Calculated properties

1. single W atom on suspended pristine single-layer 1H-WSe2, 2% biaxial tension applied: HSE06+rVV10 on r2SCAN+rVV10 geometries (remark: not checked against measurements; the top is a crossing of two electronic states; a trap on the path costs more to leave; assumes that the spin changes freely) ΔE‡ for passage through the sheet, relative to the landing site 0.26 eV
2. the reaction PtF6* + SiCl3* → PtF5* + SiCl3F* on Si-terminated PtSi(011) (axes b < a < c): r2SCAN+rVV10//rev-vdW-DF2 (remark: this method puts whole depositions too far uphill) reaction energy with each species adsorbed separately -1.13 eV
3. ScPtP [Pnma], r2SCAN structure, axes b < a < c: LAK (remark: its Fermi surface is small, so slight doping could change this greatly) ballistic conductance per unit area across the (001) plane 0.0426 ×10¹⁵ S/m², ballistic conductance per unit area across the (100) plane 0.0400 ×10¹⁵ S/m², ballistic conductance per unit area across the (010) plane 0.0528 ×10¹⁵ S/m², ballistic conductance per unit area across the (110) plane 0.0503 ×10¹⁵ S/m², ballistic conductance per unit area across the (101) plane 0.0394 ×10¹⁵ S/m², ballistic conductance per unit area across the (011) plane 0.0509 ×10¹⁵ S/m²
4. the gas-phase abstraction MoOCl3 + CH3 → MoOCl2 + CH3Cl: transition-state theory with Eckart tunneling on ωB97M-V//ωB97X-D3(BJ) (remark: not checked against measurements) decadic logarithm of the reaction rate constant in cm³ per molecule per second at 100 °C in the high-pressure limit -17.7, decadic logarithm of the reaction rate constant in cm³ per molecule per second at 200 °C in the high-pressure limit -16.8, decadic logarithm of the reaction rate constant in cm³ per molecule per second at 300 °C in the high-pressure limit -16.1, decadic logarithm of the reaction rate constant in cm³ per molecule per second at 400 °C in the high-pressure limit -15.6
5. gaseous CH2NMe2⁻, singlet, anion of: dimethylaminomethyl radical: ωB97X-D3(BJ) (remark: the ion is at best metastable) Hirshfeld partial charge on the CH2 unit -0.57 e, Hirshfeld atomic charge of N -0.24 e, Hirshfeld partial charge of each CH3 moiety -0.09 e
6. Al3Sc [Pm-3m], randomly placed interstitial H atoms, 12.0 per 100 lattice sites, begun on the site that a DFT search chose: LDA on PBEsol geometries (remark: the interstitials may not be on their most stable site) N(E_F) 0.32 states/(eV atom)
7. gas-phase reaction CH3CH2CH2CH2CH3 → CH3CH2CH2CH2 + CH3: ωB97M(2)//PBE0-D3(BJ) (remark: not checked against measurements) enthalpy of reaction at 298 K 379.5 kJ/mol
8. Si(111) with one Cl on each top Si atom, etch step (*Si)2SiCl2 + H(g) → (*Si)SiHCl2 + *Si• (H• breaking the Si-Si back bond; once the site has reacted with 1 Cl2), 1.15 nm² cell: RPBE//r2SCAN+rVV10 (remark: not checked against measurements; an adsorbed atom starts beneath the surface; includes the strain of a crowded layer; other bonds change too) reaction energy with the separated reactants as the zero of energy -2.33 eV
9. amorphous SiO2 of ordinary density, built by bond switching, reaction Si-O + HF → Si-F + H-O of one molecule with one Si-O bond, at one 1.63 Å bond picked as typical, with the attacked Si bonded to 4 O, and the leaving O to 2 Si at an angle of 130° to the bond: PBE0-D3(BJ) on r2SCAN+rVV10 geometries (remark: not checked against measurements; the glass is a bond-switching model) E(pre-reaction complex) − E(empty glass) − E(free molecule) -0.39 eV
10. the reaction SiCl2CH3* → CH3* + SiCl2* on Si-terminated ZrSi2(021) (axes c < a < b): optB88-vdW//rev-vdW-DF2 (remark: the same calculation in rev-vdW-DF2 missed its lab check) activation barrier relative to the adsorbed reactant 1.69 eV
11. non-crystalline Al2O3 with 7.2 surface OH groups per square nanometer, reaction MoCl5 → MoCl4* + Cl* at a full inhibitor layer of dichlorodimethylsilane (bound by SiMe2Cl2 + H* → SiC2H6Cl* + HCl; 3.6 per nm²), 1.11 nm² cell, gas at 10 Pa: transition-state theory on r2SCAN+rVV10 (remark: not checked against measurements; a surface atom is drawn up, over an unknown barrier; an inhibitor lifts off the surface, over an unknown barrier; from a constrained structure, not a true saddle; includes a rearrangement of the surface; one patch of a glass that a learned potential made; other bonds change too; the final products' energy is unknown; the slab has a lower form; the top may be a constrained point on the way into the layer; with estimated vibrations) log10(net TOF / s⁻¹) at 250 °C, without competing reactions -32.7, log10(net TOF / s⁻¹) at 400 °C, without competing reactions -26.0, log10(net TOF / s⁻¹) at 550 °C, without competing reactions -21.7
12. amorphous InGaZnO4 of low density (5.24 g/cm³), In atom (neighbours O at 2.11, 2.13, 2.19, 2.41 and 2.41 Å; H at 1.92 Å; nearest metal Ga at 2.97 Å; 1.92 Å from the defect) at an O vacancy holding two H (charge 0; as two H on metals; the missing O was bonded to 2 In and 2 Zn; nearest metals Zn at 2.1 Å, In at 2.2 Å, Zn at 2.6 Å, In at 3.2 Å and Ga at 3.4 Å): HSE06 ΔSCF on r2SCAN geometries (remark: not checked against measurements; a learned potential made the glass; includes a lasting rearrangement of the glass) XPS chemical shift ΔE_b of the In 3d level relative to its mean in the defect-free film 0.57 eV
13. C [Fd-3m], Os on C's site, net spin 1 μB at charge +1 and 0 μB at charge 0: DD-r2SCAN ε(+1/0) − E_v 0.54 eV, donor ionization energy (+1/0) 5.05 eV
14. NbF5 + Si2H6 → NbHF4 + SiH3SiH2F TS (ligand exchange, gas phase), singlet path: ωB97X-D3(BJ) r_Si–F (forming bond) 1.90 Å, Si–F Mayer bond order (forming bond) 0.51
15. gas-phase dissociative electron attachment e⁻ + SiH(NMe2) → Si(NMe2) + H⁻: ωB97M-V//ωB97X-D3(BJ) (remark: not checked against measurements) thermochemical onset at 0 K 2.50 eV
16. gas-phase dissociative ionization e⁻ + Mo(C4H6) → Mo⁺ + 1,3-C4H6 + 2 e⁻, ligand: butadiene: ωB97M-V//ωB97X-D3(BJ) (remark: not checked against measurements; a ground state's spin is unsure) thermochemical onset at 0 K 8.07 eV
17. wurtzite-type Al0.67Sc0.33N substituted with magnesium on 6.25% of the cation sites and compensating nitrogen vacancies on 2.08% of the nitrogen sites, stress-free, one quasi-random Al29Sc16Mg3N47 cell: r2SCAN+rVV10 ECN(N) 3.8, d_mean(N), bond length 1.952 Å
18. H at an interstitial site in amorphous Ga-Zn oxide (Ga:Zn = 2:1 at. ratio), mean over samples, Fermi level at the conduction band minimum, against ½H2: HSE06 (relaxed in HSE06) (remark: a learned potential made the glass; the activation energy is too high, to judge by measurements) combined formation (lowest) and long-range migration energy, E_f + E_b, in the +1 charge state 1.02 eV
19. polar orthorhombic (Pca21) Hf0.5Zr0.5O2 with Ba on 3.12% of the cation sites and compensating vacancies on 1.56% of the O sites, (001) film at +3% biaxial strain, one quasi-random Zr16Hf15BaO63 cell, single domain, axis 1 the long one and 3 along the polarization as counted from fluorite: PBEsol (remark: not checked against measurements) effective piezoelectric coefficient d33,f of a clamped film along the film normal -11.39 pm/V
20. clean TiN(100), C atom (in C3H8N; bonded to 3 H and N) of the adsorbed product of the step Hf(NEtMe)4 → Hf(NEtMe)3* + NEtMe*, coverage 0.86 per nm²: RPBE ΔSCF on r2SCAN+rVV10 geometries (remark: not checked against measurements; the product may have lower forms; the hole is probably overscreened in this small cell) core-level C 1s binding-energy shift (relative to C bonded to 3 H and N in gaseous Hf(NEtMe)4, after adding the adsorbate-free surface's work function) -1.85 eV
21. AlN(10-10), with one NH2 on each top Al and one H on each top N, band of the antisymmetric Al-N stretch of NH bonded to three Al (mixed with the skeletal bend at NH bonded to three Al; one mode per cell) at the reacting site after the step N-H* + HfCl4 → N-HfCl3* + HCl, 0.9 nm² cell: r2SCAN+rVV10 (remark: noisy force constants; the product may have lower forms) longitudinal interatomic force constant (Cartesian IFC) of the bond 10.0 eV/Å²
22. substitutional N on the O site in amorphous In-Zn-O (In:Zn = 1:5), at an O site originally bonded to Zn at 1.94 Å, Zn at 1.96 Å, Zn at 1.96 Å, Zn at 2.03 Å: r2SCAN (remark: a learned potential made the glass; not checked against measurements, and a related check on crystals missed; a single hole may be bound too weakly; one site in one model) effective correlation energy U 0.50 eV
23. otherwise clean (110)-oriented AlAs surface, reaction AsH3(g) + CH3* → AsH2* + CH4(g) (exchange with a surface group; the molecule's H atom bonds to the surface group's C atom, and the rest of the molecule stays on the surface) at a surface Al atom, a neighbouring As bears H, 1.36 nm² cell: RPBE//r2SCAN+rVV10 (remark: not checked against measurements; the barrier may be largely the molecule's release from another site) surface reaction barrier from the adsorbed reactant, E_act 1.66 eV, energy of the transition state above the separated reactants 1.38 eV, reverse barrier from the adsorbed products 1.59 eV
24. amorphous InGaZnO_x (In/Ga/Zn molar ratio 1/3/2), H atom (neighbours Ga at 1.55 Å (which has 3 O), Ga at 2.00 Å (4 O); nearest O at 2.24 and 2.72 Å) at an O vacancy holding one H (charge 0; as H on metal; the missing O was bonded to 3 Ga; nearest metals Ga at 1.9 Å, Ga at 1.9 Å, Ga at 2.5 Å, Ga at 3.3 Å and Ga at 3.3 Å): LAK on r2SCAN geometries (remark: a learned potential made the glass; this form is never the stable one in HSE06) s-orbital spin population in the atom's PAW sphere 0.001 electrons
25. the gas-phase dissociative ionization e⁻ + HfOF2 → HfOF + F⁺ + 2 e⁻: B2GP-PLYP-D3(BJ)//ωB97X-D3(BJ) (remark: not checked against measurements) thermochemical onset at 0 K 23.65 eV
26. gaseous GaCl2I, name: dichloroiodogallium: CCSD(T)//ωB97X-D3(BJ) (remark: not checked against measurements) adiabatic ionization energy (AIE) 9.86 eV, EA_ad 1.95 eV
27. Si DB backed by three Si atoms near the Si(001)/HfO2 interface, 0.7 Å into the Si from interface 2, the lower (001) face of Si against HfO2, total charge 0, reaction: Si• + HCl → Si-Cl + H: r2SCAN+rVV10 (remark: one path at one site in one model; the released atom ends up bonded, not free; not checked against measurements) E_IS − E(DB⁰) − E(HCl, gas) -0.13 eV, transition-state energy relative to the isolated neutral dangling bond and gas-phase HCl -0.09 eV, reaction energy referenced to isolated reactants, with the products fully separated 0.12 eV
28. a free-standing (110) film of 5 cation layers cut from polar orthorhombic (Pmn21) HfO2, indexed on a 3.4 × 5.1 × 3.8 Å cell, with 2 × (O replaced by NH) on each face per 47 Å² cell: LDA on r2SCAN+rVV10 geometries (remark: not checked against measurements; sensitive to the arrangement of H) absolute electrostatic potential energy difference between the vacuum regions on either side of the slab 0.01 eV
29. monoclinic Ga2O3, hafnium–nitrogen defect pair (Hf_Ga–N_O), charge 0, at a 4-fold site of O and a 6-fold site of Ga, C1 symmetry: r2SCAN shortest N–Ga bond length at the defect 1.851 Å, net integrated spin magnetization 0 μ_B
30. dissociative electron ionisation of isolated Hf(SiCl3)Cl3 (products: HfCl3, SiCl3⁺, 2 e⁻): r2SCAN-D4//ωB97X-D3(BJ) (remark: not checked against measurements) thermochemical onset at 0 K 10.56 eV
31. aqueous [NbO(C4H4O6)(OH)2]⁻, distorted octahedral, singlet, ligand bound by 1 alcohol OH and 2 carboxyl O, protonated at alcohol O and coordinated alcohol O; ligand, in any protonation state: L-tartrate: ωB97M-V/SMD//B3LYP-D4 with no outer waters Nb charge in Knizia's intrinsic atomic orbital scheme 1.80 e, intrinsic atomic orbital charge on the L-tartrate ligand -1.27 e, average IAO charge per hydroxide ligand -0.42 e, IAO-derived charge on the oxo (=O) ligand -0.69 e, IAO partial charge of the most positively charged hydrogen atom 0.428 e
32. ordered Hf0.5Zr0.5O2 [P-1], substitutional tantalum impurity at the hafnium site, an ordered alloy: r2SCAN with HSE06 band edges (remark: this method missed its lab check) most positive stable charge state 1 e, lowest charge state that is stable -1 e